[PBEsol] pretulite (scandium orthophosphate), temperature: 300, grain: 20: largest eigenvalue of the κ_l tensor at 300 K (Peierls–Boltzmann equation, DFT-PBEsol) = 21.15 W/m·K, κ_l,avg (300 K, isotopically pure, BTE, PBEsol) = 15.77 W/m·K, four-phonon scattering fraction for heat-carrying phonons at 300 K (BTE, PBEsol) = 7.4 %, Λ_50 (PBEsol phonon BTE, 300 K) = 27.9 nm, lattice thermal conductivity along the a axis at 300 K from the Boltzmann transport equation with the PBEsol functional = 13.04 W/m·K, b-axis lattice thermal conductivity κ_lat at 300 K (PBEsol, phonon BTE) = 13.04 W/m·K
[PBEsol] LaCrTeO6 [P-31c], temperature: 300 (remark: without scattering by spins): largest eigenvalue of the κ_l tensor at 300 K (Peierls–Boltzmann equation, DFT-PBEsol) = 7.17 W/m·K, κ_l,avg (300 K, isotopically pure, BTE, PBEsol) = 6.60 W/m·K, lattice thermal conductivity along the a axis at 300 K from the Boltzmann transport equation with the PBEsol functional = 7.17 W/m·K, b-axis lattice thermal conductivity κ_lat at 300 K (PBEsol, phonon BTE) = 7.17 W/m·K, phonon contribution to the thermal conductivity along c at 300 K (Peierls–Boltzmann equation, GGA-PBEsol) = 5.35 W/m·K
[PBEsol] HgZn2Te3 [Cc], temperature: 300: largest eigenvalue of the κ_l tensor at 300 K (Peierls–Boltzmann equation, DFT-PBEsol) = 2.43 W/m·K, κ_l,avg (300 K, isotopically pure, BTE, PBEsol) = 2.25 W/m·K, four-phonon scattering fraction for heat-carrying phonons at 300 K (BTE, PBEsol) = 23.2 %, Λ_50 (PBEsol phonon BTE, 300 K) = 151.0 nm, lattice thermal conductivity along the a axis at 300 K from the Boltzmann transport equation with the PBEsol functional = 2.40 W/m·K, b-axis lattice thermal conductivity κ_lat at 300 K (PBEsol, phonon BTE) = 1.96 W/m·K
[PBEsol] Hg2Zn2TeS3 [C2], temperature: 300: largest eigenvalue of the κ_l tensor at 300 K (Peierls–Boltzmann equation, DFT-PBEsol) = 1.18 W/m·K, κ_l,avg (300 K, isotopically pure, BTE, PBEsol) = 1.17 W/m·K, four-phonon scattering fraction for heat-carrying phonons at 300 K (BTE, PBEsol) = 31.4 %, Λ_50 (PBEsol phonon BTE, 300 K) = 37.7 nm, lattice thermal conductivity along the a axis at 300 K from the Boltzmann transport equation with the PBEsol functional = 1.16 W/m·K, b-axis lattice thermal conductivity κ_lat at 300 K (PBEsol, phonon BTE) = 1.16 W/m·K
[PBEsol] chalcopyrite cadmium silicon arsenide, temperature: 300: largest eigenvalue of the κ_l tensor at 300 K (Peierls–Boltzmann equation, DFT-PBEsol) = 6.69 W/m·K, κ_l,avg (300 K, isotopically pure, BTE, PBEsol) = 6.51 W/m·K, four-phonon scattering fraction for heat-carrying phonons at 300 K (BTE, PBEsol) = 16.8 %, Λ_50 (PBEsol phonon BTE, 300 K) = 172.3 nm, lattice thermal conductivity along the a axis at 300 K from the Boltzmann transport equation with the PBEsol functional = 6.69 W/m·K, b-axis lattice thermal conductivity κ_lat at 300 K (PBEsol, phonon BTE) = 6.69 W/m·K
[PBEsol] BiSc(PO4)2 [I-4m2], temperature: 300, grain: 20: largest eigenvalue of the κ_l tensor at 300 K (Peierls–Boltzmann equation, DFT-PBEsol) = 3.97 W/m·K, κ_l,avg (300 K, isotopically pure, BTE, PBEsol) = 3.13 W/m·K, four-phonon scattering fraction for heat-carrying phonons at 300 K (BTE, PBEsol) = 11.1 %, Λ_50 (PBEsol phonon BTE, 300 K) = 10.5 nm, lattice thermal conductivity along the a axis at 300 K from the Boltzmann transport equation with the PBEsol functional = 2.70 W/m·K, b-axis lattice thermal conductivity κ_lat at 300 K (PBEsol, phonon BTE) = 2.70 W/m·K
[PBEsol] HgCdS2 [Pna21], temperature: 300: largest eigenvalue of the κ_l tensor at 300 K (Peierls–Boltzmann equation, DFT-PBEsol) = 1.43 W/m·K, κ_l,avg (300 K, isotopically pure, BTE, PBEsol) = 1.40 W/m·K, four-phonon scattering fraction for heat-carrying phonons at 300 K (BTE, PBEsol) = 33.5 %, Λ_50 (PBEsol phonon BTE, 300 K) = 41.4 nm, lattice thermal conductivity along the a axis at 300 K from the Boltzmann transport equation with the PBEsol functional = 1.43 W/m·K, b-axis lattice thermal conductivity κ_lat at 300 K (PBEsol, phonon BTE) = 1.33 W/m·K
[PBEsol] sulvanite-type copper vanadium telluride, temperature: 300: largest eigenvalue of the κ_l tensor at 300 K (Peierls–Boltzmann equation, DFT-PBEsol) = 6.09 W/m·K, κ_l,avg (300 K, isotopically pure, BTE, PBEsol) = 6.21 W/m·K, four-phonon scattering fraction for heat-carrying phonons at 300 K (BTE, PBEsol) = 13.2 %, Λ_50 (PBEsol phonon BTE, 300 K) = 95.2 nm, lattice thermal conductivity along the a axis at 300 K from the Boltzmann transport equation with the PBEsol functional = 6.09 W/m·K, b-axis lattice thermal conductivity κ_lat at 300 K (PBEsol, phonon BTE) = 6.09 W/m·K
[PBEsol] chalcopyrite MgSnAs2, temperature: 300: largest eigenvalue of the κ_l tensor at 300 K (Peierls–Boltzmann equation, DFT-PBEsol) = 9.29 W/m·K, κ_l,avg (300 K, isotopically pure, BTE, PBEsol) = 8.96 W/m·K, four-phonon scattering fraction for heat-carrying phonons at 300 K (BTE, PBEsol) = 13.4 %, Λ_50 (PBEsol phonon BTE, 300 K) = 212.0 nm, lattice thermal conductivity along the a axis at 300 K from the Boltzmann transport equation with the PBEsol functional = 8.60 W/m·K, b-axis lattice thermal conductivity κ_lat at 300 K (PBEsol, phonon BTE) = 8.60 W/m·K
[PBEsol] half-Heusler titanium nickel tin, temperature: 300, grain: 20: largest eigenvalue of the κ_l tensor at 300 K (Peierls–Boltzmann equation, DFT-PBEsol) = 17.33 W/m·K, κ_l,avg (300 K, isotopically pure, BTE, PBEsol) = 18.24 W/m·K, four-phonon scattering fraction for heat-carrying phonons at 300 K (BTE, PBEsol) = 3.6 %, Λ_50 (PBEsol phonon BTE, 300 K) = 96.6 nm, lattice thermal conductivity along the a axis at 300 K from the Boltzmann transport equation with the PBEsol functional = 17.33 W/m·K, b-axis lattice thermal conductivity κ_lat at 300 K (PBEsol, phonon BTE) = 17.33 W/m·K [experiment: thermal conductivity = 6.9 W/(m K) (half-Heusler, 298 K, lattice part, as cast, electronic part subtracted by Wiedemann-Franz)]
[PBEsol] Cu2TeSe3 [Cc], temperature: 300: largest eigenvalue of the κ_l tensor at 300 K (Peierls–Boltzmann equation, DFT-PBEsol) = 0.77 W/m·K, κ_l,avg (300 K, isotopically pure, BTE, PBEsol) = 0.63 W/m·K, four-phonon scattering fraction for heat-carrying phonons at 300 K (BTE, PBEsol) = 19.3 %, Λ_50 (PBEsol phonon BTE, 300 K) = 15.5 nm, lattice thermal conductivity along the a axis at 300 K from the Boltzmann transport equation with the PBEsol functional = 0.73 W/m·K, b-axis lattice thermal conductivity κ_lat at 300 K (PBEsol, phonon BTE) = 0.55 W/m·K
[PBEsol] ZnAl2Se2S2 [C2], temperature: 300: largest eigenvalue of the κ_l tensor at 300 K (Peierls–Boltzmann equation, DFT-PBEsol) = 10.18 W/m·K, κ_l,avg (300 K, isotopically pure, BTE, PBEsol) = 9.58 W/m·K, four-phonon scattering fraction for heat-carrying phonons at 300 K (BTE, PBEsol) = 7.0 %, Λ_50 (PBEsol phonon BTE, 300 K) = 126.5 nm, lattice thermal conductivity along the a axis at 300 K from the Boltzmann transport equation with the PBEsol functional = 8.28 W/m·K, b-axis lattice thermal conductivity κ_lat at 300 K (PBEsol, phonon BTE) = 10.18 W/m·K